## clean β-Si3N4(10-10) surface, etch step SF4(g) → F (on 1 Si) + SF3 (on 2 N), with the surface's N-Si and N-Si parted (SF4 breaking its S-F bond), 1.32 nm² cell
HSE06-D3(BJ)//r2SCAN+rVV10 results
theoretical band gap of the thin slab before the reaction step, including surface states: 2.74 eV
energy of the highest occupied state of the initial slab, referenced to vacuum: -5.70 eV
slab LUMO energy vs. vacuum before the reaction step: -2.96 eV
theoretical band gap of the thin slab with adsorbed products, including surface states: 3.01 eV

## amorphous SiO2 with 4.1 OH per nm², etch step (*O)3Si(OH) + H2O(g) + NH3(g) → (*O)2Si(OH)2 + *OH + NH3(g) (H2O breaking the Si-O back bond, with NH3 as the proton's relay), at the Si that starts bonded to O at 1.59, O at 1.62, O at 1.64 and O at 1.65 Å, whose 1.62 Å bond breaks, 1.45 nm² cell
r2SCAN+rVV10 results
remark: one patch of a glass that a learned potential made; one site of one small amorphous model; the surface is metastable, as it has a lower form
theoretical band gap of the thin slab before the reaction step, including surface states: 6.20 eV
theoretical electronic band gap of the thin slab model at the end of the step, including surface states, with any evolved gas removed: 6.35 eV

## clean Si(001)-2×1, reaction AsH2C(CH3)3(g) → AsHC(CH3)3* + H* (dissociative adsorption) at facing atoms of two dimer rows (bare Si and bare Si), 2.36 nm² cell
HSE06-D3(BJ)//r2SCAN+rVV10 results
remark: its k-points omit Γ, so the gap may be too wide
theoretical thin-slab band gap including surface states before the reaction: 0.94 eV
energy of the slab's highest occupied state with respect to vacuum prior to reaction: -5.50 eV
energy of the slab's lowest unoccupied state relative to the vacuum level before reaction: -4.56 eV